* gas-phase reaction Mo(OEt)4 → Mo(OH)(OEt)3 + C2H4: ωB97M(2)//PBE0-D3(BJ) (remark: not checked against measurements; a ground state's spin is unsure) ΔrH(298 K) 66.8 kJ/mol
* gas-phase reaction HfCpCl3 + Si(OCH3)(OSiH3)3 → Hf(CH3O)CpCl2 + SiCl(OSiH3)3, second reactant: a molecular model of a methoxy group; surface modeled: silica: PW6B95-D3(BJ)//ωB97X-D3(BJ) (remark: not checked against measurements) reaction enthalpy ΔH_r (298 K) 30.4 kJ/mol
* gas-phase reaction Hf(NHtBu)4 → Hf(NH2)(NHtBu)3 + Me2C=CH2: ωB97M-V//PBE0-D3(BJ) (remark: not checked against measurements) ΔrH(298 K) 67.8 kJ/mol, Gibbs free energy of reaction at 298 K and 1 bar 5 kJ/mol, Gibbs free energy of reaction at 500 K and 1 bar -41 kJ/mol, Gibbs free energy of reaction at 700 K and 1 bar -87 kJ/mol
* gas-phase reaction SrCp2 + HF → SrCpF + CpH: CCSD(T)//PBE0-D3(BJ) (remark: not checked against measurements) ΔrH(298 K) 8.8 kJ/mol
* gas-phase reaction Al(EtCp)I2 → AlI2 + EtCp: ωB97M-V//PBE0-D3(BJ) (remark: not checked against measurements) heat of reaction, ΔH, at 298 K 329.9 kJ/mol
* gas-phase oxidative addition Mo(CH2CHCH2)Cp(CO) + HCl → MoH(CH2CHCH2)CpCl(CO): ωB97M-V//ωB97X-D3(BJ) (remark: this method missed its lab check on transition metals' reaction enthalpies; a species has a lower, rearranged form) reaction enthalpy ΔH_r (298 K) -116.0 kJ/mol, Gibbs free energy of reaction at 100 °C and 1 bar -58.3 kJ/mol, Gibbs free energy of reaction at 200 °C and 1 bar -42.6 kJ/mol, Gibbs free energy of reaction at 300 °C and 1 bar -27.0 kJ/mol, Gibbs free energy of reaction at 400 °C and 1 bar -11.4 kJ/mol
* gas-phase reaction SeH(SH) → Se + H2S: PBE0-D3(BJ) (remark: not checked against measurements) ΔrH(298 K) 179.1 kJ/mol, reaction entropy at 298 K and 1 bar 106 J/(mol K)
* gas-phase reaction CoCl2(tmeda) + NH3 → CoCl(NH2)(tmeda) + HCl, tmeda: tetramethylethylenediamine: PBE0-D3(BJ) (remark: not checked against measurements) ΔrH(298 K) 137.4 kJ/mol, reaction entropy at 298 K and 1 bar 4 J/(mol K)
* the gas-phase reaction MoH2Cp2 + SiCl(OSiH3)3 → MoH2CpCl + Si(OSiH3)3(cyclo[CHCHCHCHCH]), second reactant: a molecular model of a chloride; surface modeled: silica: PBE0-D3(BJ)//ωB97X-D3(BJ) (remark: not checked against measurements) reaction enthalpy ΔH_r (298 K) 192.5 kJ/mol
* gas-phase reaction HfCl4 + Si(OH)2(OSiH3)2 → Hf(OSi(OH)(OSiH3)2)Cl3 + HCl, second reactant: a molecular model of a geminal silanol; surface modeled: silica: PW6B95-D3(BJ)//ωB97X-D3(BJ) (remark: not checked against measurements; the new group bends back onto the metal, which a surface may not allow) reaction enthalpy ΔH_r (298 K) -19.2 kJ/mol
* the gas-phase oxidative addition Ir(C2H4)(acac) + H2 → IrH2(C2H4)(acac), acac: acetylacetonate: PBE0-D3(BJ)//ωB97X-D3(BJ) (remark: the same calculation in ωB97M-V missed its lab check on transition metals' reaction enthalpies) reaction enthalpy ΔH_r (298 K) -180.2 kJ/mol
* the gas-phase reaction Co(EtCp)2 → Co(EtCp)(CH3) + cyclo[C(CH2)CHCHCHCH]: ωB97M-V//PBE0-D3(BJ) (remark: not checked against measurements; a ground state's spin is unsure) heat of reaction, ΔH, at 298 K 256.6 kJ/mol